Compound, Space group, System, Method, net spin moment [Bohr magnetons per atom]
orthorhombic Fe4MnPdPt2Ni8, "Fmm2, #42", -, DFT-LDA, 1.30
β-Mn2V2O7, -, "(010) surface plane, 8.5 Å film", DFT-LDA, 0.91